[HSE06] Mg2Rh3In [#65], neutral Mg on the Rh site (next to 2 In and 6 Mg), 54 atoms per supercell: density of states within about 0.4 eV of the Fermi level = 0.283 states/eV per atom
[r2SCAN+rVV10] InGaSeTe, Pb substituting for In in a sheet, 1 out of 9: substitution energy = 1.23 eV
[r2SCAN] WAl12 [#204], Ge substituting for W, 1 out of 4: density of states within about 0.4 eV of the Fermi level = 0.302 states/eV per atom
[r2SCAN] Au5InGe [#123], neutral B interstitial, 28 atoms per supercell: largest shift of a host atom = 0.812 Å
[PBEsol+D3] corundum-type In2O3 [R-3c], (11-20) surface, 8.3 Å film: ionization potential = 6.41 eV [experimental value: In2O3 (Ia-3): ionisation energy 8.15 eV]
[PBEsol] KNa2VO4 [I-42m] (remark: without LO-TO splitting): highest zone-center phonon = 818 cm-1
[WC] Ba5V5O14 [#164]: density of states within about 0.4 eV of the Fermi level = 0.347 states/eV per atom, spin polarisation near the Fermi level = 50.45 %, largest spin moment on one atom = 1.917 μB
[r2SCAN+D3(BJ)] 1T-PtSe2 [P-3m1]: density of states within about 0.4 eV of the Fermi level = 0.211 states/eV per atom
[HSE06] CaMgAu2 [R-3m]: calculated band gap = 0.00 eV
[r2SCAN+SOC] CaAu2Si2(100) slab [#139], 8.6 Å slab: density of states within about 0.2 eV of the Fermi level = 0.315 states/eV per atom
[optB88-vdW] TaSn(001) slab [#198], 5.4 Å slab: surface energy = 1.11 J/m2
[PBEsol] UPd5Al2 [#69], neutral Al vacancy, 32 atoms per supercell: mean outward shift of the defect site's first shell of neighbours = -0.028 Å, largest shift of a host atom = 0.071 Å
[optB88-vdW] Ti5Ru4Rh [P4/mmm], (101) surface, 12.0 Å film: work function = 3.79 eV
[WC] PdAgF4(001) slab [#14], 11.2 Å slab: electron affinity = 6.42 eV
[PBEsol] Co3Al4 [R-3m], (0001) surface, 12.8 Å film: density of states within about 0.2 eV of the Fermi level = 0.679 states/eV per atom
[PBEsol] Si2C3 [#8], neutral C vacancy (site 2 of 6), silicon-rich, 50 atoms/cell: formation energy = 3.22 eV
[MS-PBEl] Ti8C5 [#166], Cl substituting for C (site 2 of 3), 1 out of 10: density of states within about 0.4 eV of the Fermi level = 0.468 states/eV per atom
[r2SCAN] RuIr3(111) slab [#221], 8.8 Å slab: work function = 5.43 eV
[r2SCAN] ordered Si0.5Ge0.5(0001) slab [#187], hydrogen-terminated film, 6.4 Å thick: electron affinity = 3.44 eV
[HSE06] Ti3MoC3N(11-20) slab [#160], 4.5 Å slab: calculated band gap = 0.00 eV
[r2SCAN] ordered Ba0.75Ca0.25Se [#65], Sb substituting for Se (next to 5 Ba and 1 Ca), 1 out of 16: net spin moment of the cell = 1 μB
[HSE06] Sr2Ag5Zn5 [#47], Ba substituting for Sr (next to 10 Ag and 8 Zn), 1 out of 4: density of states within about 0.4 eV of the Fermi level = 0.383 states/eV per atom
[r2SCAN] Cu2InGaSe2Te2 [#5]: volume = 25.9 Å³/atom
[r2SCAN] Ta4Al2CN [P-3m1], (11-20) surface, 4.5 Å film: mean distance to the nearest neighbour = 2.234 Å, distance between the film's outermost nuclei = 3.131 Å, shortest distance between two atoms = 2.005 Å
[HSE06] CaMg2PBi(11-20) slab [#156], 6.7 Å slab: calculated smallest direct gap = 1.209 eV
[r2SCAN] Ba2ZrTiO6 [#225], neutral F interstitial, 30 atoms per supercell: net spin moment of the cell = 1 μB, largest spin moment on one atom = 0.564 μB
[LDA] Ag8Sb(100) slab [#139], 4.3 Å slab: work function = 4.34 eV
[HSE06] CoNi5(010) slab [#65], 10.4 Å slab: calculated band gap = 0.00 eV
[PBEsol] BaFeSi3 [I4mm]: density of states within about 0.4 eV of the Fermi level = 0.795 states/eV per atom
[r2SCAN] Pt5Pd2Zn [#139], Ir substituting for Pt (next to 8 Pt and 4 Zn), 1 out of 25: substitution energy = 0.40 eV
[M08-HX] Na5AgAs2S8 [#6] (remark: doubtful): extinction coefficient at 589 nm = 0.000
[LDA] Sc6PAs5 [C2/m], (010) surface, 17.1 Å film (remark: doubtful: it includes the strain energy of another functional's geometry): surface energy = 1.61 J/m2